Calculated properties

Na2HgSnSSe3 (space group Cm) by DFT (r2SCAN) (remark: doubtful) → reciprocal of the direction-averaged inverse hole effective mass 1.481 m₀
RuW5 (space group Cmmm) by DFT (r2SCAN) → atomic volume 16 Å³ per atom
FrRbAg2Te2 (space group P-3m1), at 4.5 GPa by AM05 → atomic volume 31 Å³ per atom
Zr3SeTe5 (space group P3m1), (0001) plane strained biaxially by -1.6% by rVV10 (remark: without LO-TO splitting) → top zone-centre optical mode 225 cm-1
BiMgS2I (space group C2/m) by DFT (r2SCAN) → E_form -1.0 eV per atom
AtCl3 (space group Cmc21) by rVV10 → min. optical phonon freq. at Γ (imag. as negative) 39.19 cm-1
AuAgIr2Lu4C2 (space group I4/mmm), +2.25% [100]/[001] shear strain by DFT (PBEsol) → min. optical phonon freq. at Γ (imag. as negative) -34.82 cm-1
TlMgLiF4 (space group I4mm) by DFT (PBEsol) → electron effective mass 0.57 m₀